Calculated properties

Within LDA, molybdenum diphosphide [Cmc2_1] is found to have an electronic DOS in a window of about ±0.2 eV centered on the Fermi energy of 0.176 states/eV per atom.
As4 Mg1 Sn2 Zn1 [I-4] was studied in r²SCAN (remark: doubtful), where its c-axis lattice thermal conductivity at room temperature equals 13.18 W m⁻¹ K⁻¹.